First-principles data

TS1 (aqueous Mo–O cleavage by HF2⁻, MoO2(OH)-OMoO2OH cluster model of MoO3) (4 further explicit waters, etchant at 1 mol/L, a path on which the metal first binds the new group; at this point: Mo-F forms) was studied in ωB97M-V/SMD//B3LYP-D4, where its Wiberg bond order between the central Mo and the leaving O equals 0.86, its intrinsic atomic orbital partial charge on the central molybdenum atom equals 1.94 e, its IAO atomic charge on the departing O atom equals -0.82 e and its Wiberg bond order of the Mo–F bond being formed equals 0.04.